Simulation summary

HSE06 predicts that Tl2BaO4 (Pnma, #62) has a theoretical direct band gap of 1.34 eV and a theoretical band gap with SOC of 1.32 eV.